{"formula": "adsorbed CH₃CCHC(CH₃)O → adsorbed CH₃CCHCCH₃ + adsorbed O on θ-CuAl₂(101) with Al/Cu termination", "xc": "harmonic transition-state theory on RPBE//rev-vdW-DF2", "remark": "the surface itself rearranges", "log10 of the forward rate constant in s⁻¹ (200 °C)": 11.4, "log10 of the forward rate constant in s⁻¹ (300 °C)": 11.9, "log10 of the forward rate constant in s⁻¹ (400 °C)": 12.2, "log10 of the backward rate constant in s⁻¹ (300 °C, per site at unit coverages)": 1.3}
{"formula": "clean Ta(110)", "case": "band of the C-H stretch of CH bonded to two C and Ru (5 modes per cell) at the reacting site after the step RuCp2 → Ru(C5H5)* + C5H5*, lateral cell size 1.2 nm²", "xc": "r²SCAN+rVV10", "remark": "the product may have lower forms", "mean length of the stretching bonds [Å]": 1.081, "Cartesian force constant between the bond's two atoms (along the bond) [eV/Å²]": 33.8}
{"formula": "a 6-atom Cu cluster on bare GaAs(110)", "case": "lowest form found, unreacted with the surface", "xc": "HSE06+D3(BJ)//r²SCAN+rVV10", "remark": "the same calculation in r2SCAN+rVV10 missed its lab check; an atom lies within the surface; the intact adatom is only metastable; a larger cell may hold a lower, longer shape; rests on an intact structure that is metastable against reacting with the surface", "binding energy per atom against isolated adatoms (positive if bound) [eV]": 0.71}
{"formula": "OH-terminated α-Al₂O₃(0001) with terminal and bridging OH densities of 5.1 and 5.1 nm⁻², respectively", "case": "C atom (in C3H9Si; bonded to 3 H and Si; one of 3 alike) of the adsorbed product of the step O-H* + SiMe3(NMe2) → O-SiMe3* + HNMe2, coverage = 0.73/nm2", "xc": "PBEsol ΔSCF on r²SCAN+rVV10 geometries", "remark": "its lab check passed, but had no case like this; the product may have lower forms", "core-level C 1s binding energy (from the vacuum level of the adsorbate-free surface, calibrated to one measured line) [eV]": 289.27}
{"formula": "gas-phase protolysis SiH(N(CH3)2)(OCH3)2 + CH3OH → Si(N(CH3)2)(OCH3)3 + H2", "xc": "transition-state theory with Eckart tunneling on PW6B95-D3(BJ)//ωB97X-D3(BJ)", "remark": "the same calculation in ωB97M-V missed its lab check on rates", "log10 of the rate constant in cm³ molecule⁻¹ s⁻¹ (100 °C, high-pressure limit)": -30.1, "log10 of the rate constant in cm³ molecule⁻¹ s⁻¹ (200 °C, high-pressure limit)": -27.0, "log10 of the rate constant in cm³ molecule⁻¹ s⁻¹ (300 °C, high-pressure limit)": -25.0, "log10 of the rate constant in cm³ molecule⁻¹ s⁻¹ (400 °C, high-pressure limit)": -23.5}
{"formula": "amorphous In-Ga-Zn-O (In:Ga:Zn = 1:4:1)", "case": "O atom (bonded to 3 Ga; 3.82 Å from the defect) at an O vacancy holding one H (charge +1; as H on metal; the missing O was bonded to 2 Ga and 1 Zn; nearest metals Ga at 1.7 Å, Ga at 2.2 Å, Zn at 2.7 Å, Ga at 2.9 Å and Ga at 3.5 Å)", "xc": "DFT-r2SCAN", "remark": "not checked against measurements; a learned potential made the glass; without the cell's charged background, about 0.2 eV higher per unit of positive charge; with the core hole its sign may differ", "initial-state O 1s binding-energy shift (relative to its element's mean in the defect-free film) [eV]": 0.58, "initial-state O 1s binding-energy shift (relative to the same atom without the defect) [eV]": -0.03}
{"formula": "monoclinic (P21/c) Hf0.5Zr0.5O2 with uncompensated vacancies on 3.12% of the O sites", "case": "clamped to the polar phase's (111) plane at 0% biaxial strain, in its own lowest orientation, one quasi-random Hf16Zr16O62 cell", "xc": "HSE06 on r²SCAN+rVV10 geometries", "remark": "not checked against measurements; the monoclinic phase is strongly distorted", "highest filled level relative to the polar Pca21 film's (aligned at the anions) [eV]": 0.47, "lowest empty level relative to the polar Pca21 film's (aligned at the anions) [eV]": -0.05}
{"formula": "dissociation of adsorbed MoF₅ into adsorbed MoF₄ and F on the I-covered, Si-terminated Mo₃Si(110) surface (5.2 I nm⁻²)", "case": "simulation cell of 1.35 nm² in the surface plane", "xc": "RPBE//rev-vdW-DF2", "activation barrier from the adsorbed reactant [eV]": 0.42, "energy of the transition state relative to the gas-phase reactant [eV]": 0.27, "energy of the transition state less that on the clean surface, both relative to the gas [eV]": 1.63}
{"formula": "a-InGaO (In:Ga = 3:1)", "case": "O atom (bonded to 3 In and 1 Ga; 3.04 Å from the defect) at interstitial H (charge +1; as a hydroxyl; nearest metals In at 2.7 Å, In at 2.7 Å, In at 2.8 Å, In at 2.9 Å and In at 3.0 Å)", "xc": "DFT-r2SCAN", "remark": "not checked against measurements; a learned potential made the glass; includes a lasting rearrangement of the glass; without the cell's charged background, about 0.2 eV higher per unit of positive charge; with the core hole its sign may differ", "initial-state O 1s binding-energy shift (relative to its element's mean in the defect-free film) [eV]": -0.09, "initial-state O 1s binding-energy shift (relative to the same atom without the defect) [eV]": 0.17}
{"formula": "wurtzite GaN", "sg": "P63mc", "case": "Cd on Ga's site next to P on N's site, in its lowest form at each charge", "xc": "DFT-HSE06", "remark": "not checked against measurements", "relaxation volume (charge 0) [Å³]": 21.1, "slope of the formation energy with tensile biaxial strain in the (001) plane (charge 0) [meV/%]": -353, "slope of the formation energy with tensile strain under uniaxial stress along [100] (charge 0, minimum over orientations) [meV/%]": -176, "slope of the formation energy with tensile strain under uniaxial stress along [100] (charge 0, maximum over orientations) [meV/%]": -92}
{"formula": "vapour-phase ligand metathesis Pt(CH₃)₂(1,5-C8H12) + BCl₃ → Pt(CH₃)Cl(1,5-C8H12) + BCl₂CH₃", "case": "cod: 1,5-cyclooctadiene", "xc": "ωB97X-D3(BJ)", "Pt-C distance (reacting bond in the first reactant) [Å]": 2.06, "Pt-C Mayer bond order (reacting bond in the first reactant)": 0.93, "Hirshfeld charge on the Pt in the first reactant [e]": 0.36, "B-Cl distance (reacting bond in the second reactant) [Å]": 1.74, "B-Cl Mayer bond order (reacting bond in the second reactant)": 1.33, "Hirshfeld charge on the B in the second reactant [e]": 0.16}
{"formula": "the aqueous cleavage of the Si-N bond of Si(NH2)3-N(CH3)SiH3 (a cluster model of SiCN) by HF with H3O⁺", "case": "3 further explicit waters, etchant at 1 mol/L, its parts already together, associative path", "xc": "r²SCAN-D4/SMD//B3LYP-D4", "remark": "this method missed its lab check; no saddle was found, so a constrained structure stands in for it", "Gibbs energy of the first transition state relative to the separated reactants (Si-O forms, 25 °C) [kJ/mol]": -30.9}
{"formula": "wurtzite AlN", "sg": "P63mc", "case": "Si on Al's site next to Zn on Al's site, charge +1, spin 1/2, about C1 symmetry, nucleus: N with 3 Al at 1.90 to 1.91 Å and 1 Zn at 2.22 Å, with the most spin", "xc": "DD-PBE0 on HSE06 geometries", "isotropic ¹⁴N hyperfine coupling a [MHz]": 17.1, "axial ¹⁴N hyperfine coupling b (A∥ = a + 2b) [MHz]": 29.4, "quadrupole coupling eQVzz/h of ¹⁴N [MHz]": 5.36, "net spin on the atom (in its Voronoi cell) [electrons]": 0.614}
{"formula": "HCl-modified (4.1 nm⁻²) reconstructed a-SiO₂ surface with OH", "case": "recoil ejection of SiCl2 from the surface, one trajectory at 0 K in a 1.45 nm² cell, SiCl₂ recoiling as a unit along the outward normal with 24.4 eV, with 2 Si-O bonds to the surface and Si 2.29 Å under the highest atom, departing fragment: kicked atoms with clinging ligands, less any broken away", "xc": "r²SCAN molecular dynamics", "remark": "a learned potential made the glass", "magnetic moment within the departing fragment's atomic spheres (at 7.84 fs) [μB]": 0.00, "magnetic moment within the departing fragment's atomic spheres (at 15.82 fs) [μB]": 0.00, "magnetic moment within the departing fragment's atomic spheres (at 25.54 fs) [μB]": 0.00, "magnetic moment within the departing fragment's atomic spheres (at 35.95 fs) [μB]": 0.00, "magnetic moment within the departing fragment's atomic spheres (at 47.95 fs) [μB]": 0.10, "magnetic moment within the departing fragment's atomic spheres (at 61.45 fs) [μB]": 1.30}
{"formula": "(101̄4) surface of MnCl₂", "case": "reaction Mn* + 2 Cl* + CF3COOH(g) → Mn vacancy + MnCl(CF3COO)(g) + HCl(g) at a top Mn atom (originally bonded to 5 Cl), lateral cell area of 1.58 nm²", "xc": "r²SCAN+rVV10", "remark": "this method missed its lab check on which materials etch", "overall reaction energy per atom removed [eV]": 3.01}
{"formula": "F on O's site in amorphous In-Ga-Zn oxide (In:Ga:Zn = 1:1:2)", "case": "at an O site originally bonded to In at 2.04 Å, Zn at 2.07 Å, Zn at 2.10 Å, In at 2.17 Å", "xc": "DFT-HSE06", "remark": "a learned potential made the glass; not checked against measurements; one site in one model", "reaction energy of filling the O vacancy (negative if favourable) (from ½F2, charge 0 when empty and +1 when filled, Fermi level at the conduction band minimum) [eV]": -3.92}